Simulation summary

HSE06 on r2SCAN geometries run on InGaZnO4 quenched into the amorphous state at 3 K ps⁻¹, O atom (bonded to 1 In, 1 Ga and 1 Zn; 3.43 Å from the defect) at interstitial H (charge -1; as a hydroxyl; nearest metals Zn at 2.5 Å, Zn at 2.6 Å, Ga at 2.7 Å, Zn at 2.8 Å and Ga at 3.2 Å) (remark: such values missed their lab check; a learned potential made the glass; metals trap two of the electrons, and in HSE06 such forms are almost never as stable as charge +1; includes a lasting rearrangement of the glass) finished: C_Q(¹⁷O) = 5.06 MHz